crystal; space group; functional; result
K2BaCeSe4; No. 10; r²SCAN+rVV10; "nearest neighbours (Ce–Se) 2.83 Å; nearest neighbours (Ba–Se) 3.20 Å; nearest neighbours (K–Se) 3.23 Å"
Ca3GaP; No. 62; r²SCAN+rVV10; "nearest neighbours (Ca–P) 2.87 Å; nearest neighbours (Ca–Ga) 3.03 Å"
LiNiAsO4; No. 74; r²SCAN+U; "nearest neighbours (As–O) 1.69 Å; nearest neighbours (Li–O) 2.06 Å; nearest neighbours (Ni–O) 2.06 Å"
PaCm2O6; No. 71; r²SCAN; "nearest neighbours (Pa–O) 2.27 Å; nearest neighbours (Cm–O) 2.38 Å"
ordered K1.5Na0.5PaTe3; No. 12; r²SCAN+rVV10; "nearest neighbours (Pa–Te) 3.10 Å; nearest neighbours (Na–Te) 3.25 Å; nearest neighbours (K–Te) 3.42 Å"
MgNbIrZn; F-43m; r²SCAN; "nearest neighbours (Mg–Ir) 2.73 Å; nearest neighbours (Mg–Zn) 2.73 Å; nearest neighbours (Nb–Ir) 2.73 Å"
NiSnSbO6; C2/c; r²SCAN+U; "nearest neighbours (Sb–O) 1.96 Å; nearest neighbours (Ni–O) 2.04 Å; nearest neighbours (Sn–O) 2.04 Å"
Sr2Pb2HoCu3O8; No. 123; r²SCAN; "nearest neighbours (Cu–O) 1.84 Å; nearest neighbours (Pb–O) 2.16 Å; nearest neighbours (Ho–O) 2.38 Å; nearest neighbours (Sr–O) 2.58 Å"
CrTiO3(OH); No. 26; r²SCAN+U; "nearest neighbours (O–H) 0.97 Å; nearest neighbours (Ti–O) 1.84 Å; nearest neighbours (Cr–O) 1.95 Å"
Cu2CdGeSe2S2; No. 5; r²SCAN; "nearest neighbours (Cu–S) 2.27 Å; nearest neighbours (Ge–S) 2.27 Å; nearest neighbours (Ge–Se) 2.39 Å; nearest neighbours (Cd–S) 2.56 Å"
Rb2VO(P2O7); Pnma; r²SCAN+U; "nearest neighbours (P–O) 1.49 Å; nearest neighbours (V–O) 1.59 Å; nearest neighbours (Rb–O) 2.86 Å"
C6H18Cl2CoN18O4; No. 1; r²SCAN+rVV10; "nearest neighbours (N–H) 1.02 Å; nearest neighbours (C–H) 1.08 Å; nearest neighbours (C–N) 1.31 Å; nearest neighbours (O–Cl) 1.45 Å; nearest neighbours (Co–N) 1.89 Å; nearest neighbours (H–Cl) 2.17 Å"
VO2F; P1; r²SCAN; "nearest neighbours (V–O) 1.60 Å; nearest neighbours (V–F) 1.84 Å"
TiBr2Cl; No. 38; r²SCAN+U+rVV10; "nearest neighbours (Ti–Cl) 2.44 Å; nearest neighbours (Ti–Br) 2.58 Å"
NiFeBr6; No. 12; r²SCAN+U+rVV10; "nearest neighbours (Ni–Br) 2.48 Å; nearest neighbours (Fe–Br) 2.51 Å"
SrCo2Zn3; No. 191; r²SCAN; "nearest neighbours (Co–Zn) 2.51 Å; nearest neighbours (Sr–Co) 3.20 Å"
RbCaScF6; No. 74; r²SCAN; "nearest neighbours (Sc–F) 2.00 Å; nearest neighbours (Ca–F) 2.21 Å; nearest neighbours (Rb–F) 2.78 Å"
Ba2InMoO6; No. 139; r²SCAN+U; "nearest neighbours (Mo–O) 1.90 Å; nearest neighbours (In–O) 2.15 Å; nearest neighbours (Ba–O) 2.92 Å"
Pt5Zn4Al; No. 123; r²SCAN; "nearest neighbours (Pt–Al) 2.62 Å; nearest neighbours (Pt–Zn) 2.65 Å"
DyCoGa; No. 62; r²SCAN; "nearest neighbours (Co–Ga) 2.45 Å; nearest neighbours (Dy–Co) 2.84 Å"
CuCdAlTe3; No. 8; r²SCAN+rVV10; "nearest neighbours (Cu–Te) 2.55 Å; nearest neighbours (Al–Te) 2.59 Å; nearest neighbours (Cd–Te) 2.80 Å"
Sc8IrGa2; No. 12; r²SCAN; "nearest neighbours (Sc–Ir) 2.68 Å; nearest neighbours (Sc–Ga) 2.79 Å"
AcInPuO6; P-31c; r²SCAN+U; "nearest neighbours (Pu–O) 2.07 Å; nearest neighbours (In–O) 2.18 Å; nearest neighbours (Ac–O) 2.54 Å"
LaNiRu; Imma; r²SCAN; "nearest neighbours (Ru–Ru) 2.54 Å; nearest neighbours (Ni–Ni) 2.66 Å; nearest neighbours (La–Ni) 3.02 Å"
CrSbS2; P21/m; r²SCAN; "nearest neighbours (Cr–S) 2.37 Å; nearest neighbours (Sb–S) 2.69 Å"
Tl2Ba4Cu2HgO10; I4/mmm; r²SCAN; "nearest neighbours (Cu–O) 1.94 Å; nearest neighbours (Hg–O) 1.98 Å; nearest neighbours (Tl–O) 1.99 Å; nearest neighbours (Ba–O) 2.71 Å"
Ta6Nb5W; No. 71; r²SCAN; "nearest neighbours (Ta–W) 2.81 Å; nearest neighbours (Ta–Nb) 2.83 Å"
scheelite-type LiErF4; -; r²SCAN; "nearest neighbours (Li–F) 1.88 Å; nearest neighbours (Er–F) 2.21 Å"
NiPd2Zn5; No. 139; r²SCAN; "nearest neighbours (Ni–Zn) 2.55 Å; nearest neighbours (Zn–Zn) 2.55 Å; nearest neighbours (Pd–Zn) 2.62 Å"
Cs2KVOF5; No. 107; r²SCAN+U; "nearest neighbours (V–O) 1.64 Å; nearest neighbours (V–F) 1.95 Å; nearest neighbours (K–F) 2.57 Å; nearest neighbours (Cs–F) 3.15 Å"
BaYAg2; No. 123; r²SCAN; "nearest neighbours (Ag–Ag) 3.04 Å; nearest neighbours (Y–Ag) 3.09 Å; nearest neighbours (Ba–Ag) 3.59 Å"
K4HgAs2; No. 166; r²SCAN+rVV10; "nearest neighbours (Hg–As) 2.48 Å; nearest neighbours (K–As) 3.27 Å"